DFT results

crystal, system, method, H–N distance between the reacting atoms in the transition state [Å], Hf–S distance between the reacting atoms in the transition state [Å], S–H distance between the reacting atoms in the transition state [Å], Hf–N distance between the reacting atoms in the transition state [Å]
bare Ru(0001), "reaction [C2H4S2]H* + Hf(NMe2)4 → [C2H4S2]Hf(NMe2)3* + HNMe2 (Hf(NMe2)4 = tetrakis(dimethylamido)hafnium) at a full inhibitor layer of 1,2-ethanedithiol (bound by ethanedithiol → C2H5S2* + ½ H2; 3.2 per nm²), less one molecule per cell,, 1.57 nm² cell", r2SCAN+rVV10, 1.57, 3.88, 1.50, 2.11